DFT results

r2SCAN+U run on MnIn(BO₃)₂ in P-1, No. 2 finished: average phonon frequency of the Mn atoms = 279 cm^-1, average phonon frequency of the In atoms = 167 cm^-1, average phonon frequency of the B atoms = 892 cm^-1, average phonon frequency of the O atoms = 517 cm^-1
r2SCAN+rVV10 run on I-Cu₂WS₄ finished: average phonon frequency of the Cu atoms = 145 cm^-1, average phonon frequency of the W atoms = 170 cm^-1, average phonon frequency of the S atoms = 278 cm^-1
r2SCAN run on Y₃BiRu₄O₁₄ in R-3m, No. 166 finished: mean phonon frequency = 342 cm^-1, Θ_D from the first moment of the phonon DOS = 656 K, widest phononic band gap = 0 cm^-1, vibrational energy at 0 K = 63.6 meV atom⁻¹, specific heat at constant volume at 298 K = 0.388 J/g·K
r2SCAN run on KSCN in Pbcm finished: average phonon frequency of the K atoms = 103 cm^-1, average phonon frequency of the C atoms = 747 cm^-1, average phonon frequency of the N atoms = 514 cm^-1, average phonon frequency of the S atoms = 219 cm^-1